crystal & theory & hole barrier from the film into the substrate [eV] & electron barrier from the substrate into the film [eV] \\
\hline
tetragonal CsN₃(100) deposited on tetragonal TeO₂(110) & r2SCAN+rVV10 with HSE06 band edges & 0.0146 & 1.29 \\
trigonal Ge₃N₄(101̄0) deposited on cubic Ge(110) & r2SCAN+rVV10 with HSE06 band edges & -1.38 & 1.77 \\
Fm-3m KCl(100) on I-42d CaGeN2(100) & r2SCAN+rVV10 with HSE06 band edges & -3.02 & -0.437 \\
cubic K₂S(111) deposited on cubic BaS(100) & r2SCAN+rVV10 with HSE06 band edges & 0.0520 & 0.342 \\
cubic KMgF₃(100) deposited on orthorhombic Sb₂Se₃(100) & r2SCAN+rVV10 with HSE06 band edges & -3.86 & 4.60 \\
cubic Ar(100) deposited on HfO₂(100) (Pca2₁) & r2SCAN+rVV10 with HSE06 band edges & -2.52 & 1.85 \\
rhombohedral LaAlO₃(101̄4) deposited on monoclinic La₂Si₂O₇(011) & r2SCAN+rVV10 with HSE06 band edges & -0.175 & -1.88 \\
Fm-3m NaCl(110) on P21 Te2O5(001), fit 2 & r2SCAN+rVV10 with HSE06 band edges & 0.688 & 4.04 \\